Q: What does HSE06 give for W on Hf's site next to Y on Hf's site in HfZrO4 (Pc) (an ordered alloy) (remark: some electrons of W_Hf–Y_Hf(-5) may be the host's own; W_Hf–Y_Hf(-5) may not be converged; some electrons of W_Hf(-6) may be the host's own; W_Hf(-6) may not be converged; the host may rearrange around W_Hf(-6))?
A: The binding energy E_b (Fermi energy at the conduction band edge, > 0 is attractive) is -0.38 eV.

Q: What does r²SCAN give for a zirconium–oxygen defect pair (Zr(Si)–Oᵢ) in low quartz (silicon dioxide)?
A: The binding energy E_b (Zr(Si)× + Oᵢ• -> (Zr(Si)–Oᵢ)•, > 0 is attractive) is 0.86 eV, the binding energy E_b (Zr(Si)× + Oᵢ× -> (Zr(Si)–Oᵢ)×, > 0 is attractive) is 0.45 eV, the binding energy E_b (Zr(Si)× + Oᵢ′ -> (Zr(Si)–Oᵢ)′, > 0 is attractive) is 0.88 eV and the binding energy E_b (Zr(Si)× + Oᵢ′′ -> (Zr(Si)–Oᵢ)′′, > 0 is attractive) is 1.21 eV.

Q: What does HSE06 give for a nitrogen–zirconium defect pair (NO–ZrLa) in hexagonal lanthanum(III) oxide (#164) (remark: the host may rearrange around N_O–Zr_La(+6); N_O–Zr_La(+6) may not be converged; the host may rearrange around N_O(+5); N_O(+5) may not be converged)?
A: The binding energy E_b (N(O)••••• + Zr(La)• -> (N(O)–Zr(La))••••••, > 0 is attractive) is 0.50 eV.

Q: What does HSE06 give for a carbon–chlorine defect pair (CAl–ClO) in α-aluminium oxide (#167) (remark: a lower state of C_Al–Cl_O(+3) may be missing; C_Al–Cl_O can rearrange into a lower defect)?
A: The binding energy E_b (Fermi energy at the valence band edge, > 0 is attractive) is 0.61 eV.

Q: What does r²SCAN give for In on Si's site next to Se on Si's site in diamond cubic Si (Fd-3m)?
A: The binding energy E_b (In(Si)′ + Se(Si)•• -> (In(Si)–Se(Si))•, > 0 is attractive) is 1.56 eV and the binding energy E_b (In(Si)′ + Se(Si)• -> (In(Si)–Se(Si))×, > 0 is attractive) is 1.17 eV.

Q: What does PBE0 give for an oxygen–hydrogen defect pair (O(N)–Hᵢ) in β-trisilicon tetranitride (remark: the host may rearrange around O_N–H_i(-4); some electrons of O_N–H_i(-4) may be the host's own; O_N–H_i(-4) may not be converged; the host may rearrange around O_N(-3); some electrons of O_N(-3) may be the host's own)?
A: The binding energy E_b (O(N)′′′ + Hᵢ′ -> (O(N)–Hᵢ)′′′′, > 0 is attractive) is -0.63 eV.

Q: What does PBE0 give for a gallium–indium defect pair (GaZn–InZn) in ZnO (zinc(II) oxide)?
A: The binding energy E_b (Ga(Zn)• + In(Zn)• -> (Ga(Zn)–In(Zn))••, > 0 is attractive) is -0.49 eV.

Q: What does HSE06 give for an oxygen–vacancy defect pair (OP–VP) in GaP (gallium(III) phosphide) (remark: O_P–v_P(-1) can rearrange into a lower defect; the host may rearrange around O_P–v_P(-1); O_P–v_P can rearrange into a lower defect; v_P can rearrange into a lower defect)?
A: The binding energy E_b (O(P)× + V(P)′ -> (O(P)–V(P))′, > 0 is attractive) is 1.17 eV.

Task: estimate the r²SCAN result for Mg on Sc's site next to a vacancy of O in cubic Sc2O3 (Ia-3).
Answer: binding energy E_b (Mg(Sc)′ + V(O)•• -> (Mg(Sc)–V(O))•, > 0 is attractive) 0.95 eV, binding energy E_b (Mg(Sc)′ + V(O)• -> (Mg(Sc)–V(O))×, > 0 is attractive) 0.48 eV and binding energy E_b (Mg(Sc)′ + V(O)× -> (Mg(Sc)–V(O))′, > 0 is attractive) 0.06 eV

Q: What does HSE06 give for an oxygen–vacancy defect pair (ON–VSi) in orthorhombic Si₂N₂O (disilicon dinitride oxide) (#36) (remark: O_N–v_Si can rearrange into a lower defect; v_Si can rearrange into a lower defect)?
A: The binding energy E_b (neutral pair from neutral constituents, > 0 is attractive) is 5.07 eV.

Task: estimate the HSE06 result for a carbon–tin defect pair (CN–SnGa) in GaN (gallium(III) nitride).
Answer: binding energy E_b (C(N)× + Sn(Ga)• -> (C(N)–Sn(Ga))•, > 0 is attractive) 0.23 eV and binding energy E_b (C(N)′ + Sn(Ga)• -> (C(N)–Sn(Ga))×, > 0 is attractive) 0.86 eV

Task: estimate the r²SCAN result for a lanthanum–scandium defect pair (LaHf–ScHf) in polar orthorhombic hafnium dioxide (#29).
Answer: binding energy E_b (La(Hf)′ + Sc(Hf)′ -> (La(Hf)–Sc(Hf))′′, > 0 is attractive) -0.11 eV

Task: estimate the r²SCAN result for a silicon–vacancy defect pair (SiAs–VAs) in GaAs (gallium(III) arsenide) (remark: v_As can rearrange into a lower defect).
Answer: binding energy E_b (Si(As)′ + V(As)••• -> (Si(As)–V(As))••, > 0 is attractive) 0.82 eV, binding energy E_b (Si(As)′ + V(As)• -> (Si(As)–V(As))×, > 0 is attractive) 0.40 eV and binding energy E_b (Si(As)′ + V(As)′ -> (Si(As)–V(As))′′, > 0 is attractive) -0.13 eV

Q: What does r²SCAN give for an oxygen–silicon defect pair (OP–SiIn) in InP (indium(III) phosphide)?
A: The binding energy E_b (O(P)• + Si(In)• -> (O(P)–Si(In))••, > 0 is attractive) is 0.05 eV.

Task: estimate the r²SCAN result for a calcium–chlorine defect pair (CaZr–ClO) in baddeleyite (zirconium oxide) (remark: the host may rearrange around Ca_Zr–Cl_O(+2); a lower state of Ca_Zr–Cl_O(+2) may be missing; the host may rearrange around Ca_Zr(0)).
Answer: binding energy E_b (Ca(Zr)× + Cl(O)•• -> (Ca(Zr)–Cl(O))••, > 0 is attractive) 1.01 eV

Task: estimate the PBE0 result for a magnesium–vacancy defect pair (MgB–VB) in hexagonal boron nitride (remark: Mg_B–v_B(-2) may not be converged; Mg_B–v_B can rearrange into a lower defect; v_B can rearrange into a lower defect).
Answer: binding energy E_b (Mg(B)′ + V(B)′ -> (Mg(B)–V(B))′′, > 0 is attractive) 1.88 eV